First-principles data

Calculations on In2AlGaP4 (Pm) with PBEsol yield a theoretical density of 4.122 g/cm^3, an average nearest-neighbour interatomic distance of 2.399 angstrom, a cell parameter a of 5.656 angstrom, a lattice parameter b of 3.997 angstrom, a lattice parameter c of 8.022 angstrom and a lattice parameter β (conventional cell) of 90.05 deg.

Calculations on Sc2PBrCl2 (P4/mmm) with PBE yield a theoretical density of 3.142 g/cm^3, an average nearest-neighbour interatomic distance of 2.561 angstrom, a cell parameter a of 5.357 angstrom, a lattice parameter c of 5.005 angstrom, an average distance from Br to its 2 nearest neighbors of 2.678 angstrom and an average distance from Cl to its 2 nearest neighbors of 2.502 angstrom.

With PBEsol, we obtain for Rb2KTaO8 (I-42m) a theoretical density of 4.493 g/cm^3, an average nearest-neighbour interatomic distance of 1.857 angstrom, a cell parameter a of 7.014 angstrom, a lattice parameter c of 7.797 angstrom, an average distance from K to its 4 nearest neighbors of 2.758 angstrom and an average distance from Rb to its 4 nearest neighbors of 2.768 angstrom.

Calculations on Pb3Sn2Se2S3 (C2/m) with r2SCAN yield a theoretical density of 6.854 g/cm^3, an average nearest-neighbour interatomic distance of 2.921 angstrom, a cell parameter a of 14.05 angstrom, a lattice parameter b of 4.237 angstrom, a lattice parameter c of 10.40 angstrom and a lattice parameter β (conventional cell) of 119.5 deg.